Computed values

Ga$_3$In$_2$PAs$_4$ (space group Cm)
functional: M05
calculated maximum bandgap in the neighbourhood of the Fermi energy: 1.695 eV
calculated ε(lowest unoccupied) − ε(highest occupied): 1.695 eV

(111) Ga$_3$Y surface (space group Pm$\bar{3}$m), 9.7 Å thick film
functional: r²SCAN
work function φ: 3.91 eV

LiK$_2$BO$_3$ (space group C2)
functional: AM05
calculated maximum bandgap in the neighbourhood of the Fermi energy: 3.913 eV
calculated ε(lowest unoccupied) − ε(highest occupied): 3.913 eV

ordered Hf$_{0.5}$Zr$_{0.5}$Zn (space group P4/mmm), neutral vacant Hf site (VHf), 32-atom simulation cell
functional: HSE
calculated ε(lowest unoccupied) − ε(highest occupied): 0.000 eV

(100) CuPd$_2$Fe surface (space group I4/mmm), 7.8 Å thick film
functional: HISS
remark: doubtful: it includes the strain energy of another functional's geometry
surface energy per unit area: 1.20 J/m^2

SrCa2O3 (space group P-3m1), (10-10) surface, 6.0 Å film
functional: DFT-LDA
surface energy per unit area: 2.24 J/m^2

PtRhWV (space group Pmmm), Re at the W position (Re$_{\mathrm{W}}$), 1 out of 8
functional: r²SCAN
density of states N(E) averaged over approximately E$_F$ ± 0.4 eV: 0.591 states/eV per atom

Mn2Ti3O8 (space group C2/m)
functional: SOGGA
remark: not the ground state
conduction-band effective mass: 1.24 m0

Cd5ZnSe5Te (space group Pmm2), neutral Cd vacancy (site 3 of 5), 24-atom cell
functional: DFT-LDA
calculated maximum bandgap in the neighbourhood of the Fermi energy: 0.701 eV
calculated ε(lowest unoccupied) − ε(highest occupied): 0.701 eV

Heusler Co$_2$MnSi (space group Fm$\bar{3}$m)
functional: r²SCAN
calculated band gap E$_g$: 0.00 eV
lab value: band gap = 0 eV (full-Heusler, metallic, no gap)

alpha-YSF (space group P4/nmm), (100) surface, 3.7 Å film
functional: SG4
conduction band minimum below the vacuum level: 3.15 eV

fergusonite NbLaO$_4$ (space group C2/c), Re at the Nb position (ReNb), 1 out of 4
functional: vdW-DF-cx
total spin moment per cell: 2 μB
maximum local spin moment: 1.256 μB

FeRaTeO$_6$ (space group P312), neutral vacant O site (VO), 27-atom cell, μ$_i$ = μ$_i$(pure element)
functional: r2SCAN+rVV10
remark: doubtful: the cell isn't fully relaxed
formation energy: 2.00 eV

L12 FeNi$_3$ (space group Pm$\bar{3}$m), Mn at the Ni position (MnNi), 1 out of 24
functional: GGA-PBEsol
density of states N(E) averaged over approximately E$_F$ ± 0.4 eV: 0.894 states/eV per atom
spin polarisation near the Fermi level: -50.56 %
total spin moment per cell: 40.06 μB
maximum local spin moment: 2.873 μB

Sr2UCu2S5 (space group C2/m), (010) surface, 7.8 Å film
functional: HSE12
calculated band gap E$_g$: 1.32 eV

NiCo$_2$Al$_{12}$ (space group C2/m)
functional: EAM (force field)
remark: doubtful: it relaxed to a cell whose proportions differ from the given one's by over 8%
atomic volume: 15.0 Å^3/atom

Fe4Pt4Ni5 (space group P-1), neutral Pt-on-Fe antisite, 26-atom cell, from the pure elements
functional: GGA-PBEsol
remark: doubtful: it relaxed to a cell whose proportions differ from the given one's by over 8%
formation energy: 0.14 eV

chalcopyrite BeGeAs$_2$
functional: GGA-PBEsol
formation enthalpy: -0.16 eV atom⁻¹

Sr3Au9Ag2 (space group C2/m), neutral Ag-on-Au antisite (8-fold site), 28-atom cell, from the pure elements
functional: MACE-MPA-0 (machine-learned potential)
formation energy: 0.22 eV

Sr$_5$O$_4$ (space group I4/m)
functional: SevenNet-0 (machine-learned potential)
c$_{44}$: 31.76 GPa
Poisson's ratio from the Hill-averaged bulk and shear moduli: 0.260
aggregate compressional wave velocity V$_P$: 4.636 km s⁻¹
v$_t$ (polycrystal): 2.640 km s⁻¹
elastic Debye temperature θ$_D$: 319.9 K

CuSc$_2$Y (space group Cmcm), neutral Cu antisite on the Sc site (CuSc), 32-atom simulation cell
functional: r²SCAN
density of states N(E) averaged over approximately E$_F$ ± 0.4 eV: 1.006 states/eV per atom

AgLiCs$_2$Br$_3$Cl (space group P4mm)
functional: r²SCAN
remark: doubtful: the cell and its end members may not have kept one structure
excess enthalpy over a mechanical mixture of P4mm Cs$_2$LiAgBr$_4$ and P4mm Cs$_2$LiAgCl$_4$: 2.357 meV/atom

(010) CrV surface (space group Imma), 8.1 Å thick film
functional: GGA-PBEsol
surface energy per unit area: 3.20 J/m^2

(001) Sc$_3$Te$_2$Se$_2$ surface (space group C2/m), 13.6 Å thick film
functional: HSE
density of states N(E) averaged over approximately E$_F$ ± 0.2 eV: 0.287 states/eV per atom